PBE predicts that orthorhombic Ba2ZrTiO6 (space group Amm2) has a mean electron effective mass of 0.69 m_e. PBEsol predicts that rhombohedral NaLi3Nb4N8 (space group R-3m) has a mean electron effective mass of 0.55 m_e. PBEsol predicts that WMoO6 (space group Pm) (remark: doubtful) has a mean electron effective mass of 0.82 m_e. PBE predicts that monoclinic Al10As2Sb3P5 (space group Pm) (remark: doubtful) has a mean electron effective mass of 0.28 m_e. GFN1-xTB (tight binding) gives orthorhombic SnGeSi8C10 (space group C222) a mean electron effective mass of 0.42 m_e. vdW-DF-cx gives Al7P3Sb2As2 (space group P1) (remark: doubtful) a mean electron effective mass of 0.33 m_e. optB86b-vdW gives monoclinic CuAlI4 (space group C2/m) a mean electron effective mass of 0.58 m_e. r2SCAN predicts that monoclinic BaZnOSe (space group Pm) has a mean electron effective mass of 0.44 m_e. PBE predicts that monoclinic Sc4AlInN6 (space group C2) has a mean electron effective mass of 0.42 m_e. r²SCAN+D3(BJ)-ATM predicts that a freestanding sheet of monoclinic NbMoReS6 (space group Cm) (1 ML) (remark: doubtful) has a mean electron effective mass of 0.76 m_e. GLLB-SC predicts that InGaN2 (space group Pmc21) has a mean electron effective mass of 0.12 m_e. LDA predicts that rhombohedral CuAlHfTiO6 (space group R3) (remark: doubtful) has a mean electron effective mass of 4.65 m_e. LDA gives HfZrBr2Cl6 (space group P1) (remark: doubtful) a mean electron effective mass of 4.12 m_e. vdW-DF predicts that a sheet of Mo2SSe3 (space group P21/m) (1 layer) has a mean electron effective mass of 0.61 m_e. r²SCAN+D3(BJ)-ATM gives orthorhombic MgZn4S5 (space group Imm2) a mean electron effective mass of 0.21 m_e. LDA gives a freestanding sheet of matlockite-type BiOI (2-layer slab) a mean electron effective mass of 0.18 m_e. WC predicts that orthorhombic Mg2Cd2SSeTe2 (space group Pmm2) has a mean electron effective mass of 0.14 m_e. PBEsol+U gives Pb2ZrTiO6 (space group P4/mmm) a mean electron effective mass of 0.27 m_e. r2SCAN gives rhombohedral YBiGa2O6 (space group R3) a mean electron effective mass of 0.64 m_e. PBE predicts that Ag2AlF5 (space group P4/mmm) has a mean electron effective mass of 0.49 m_e. PBE+D3 predicts that monoclinic Hg2Al3InSe8 (space group C2) has a mean electron effective mass of 0.15 m_e. PBE gives triclinic Y2Sc4AlInN8 (space group P-1) a mean electron effective mass of 0.35 m_e. PBE predicts that Zn2HfGeO6 (space group R3) has a mean electron effective mass of 0.31 m_e. r²SCAN+D3(BJ) gives zinc blende CdTe (space group F-43m) a mean electron effective mass of 0.09 m_e. In experiments on it, the electron mass is 0.11 m_e (density-of-states).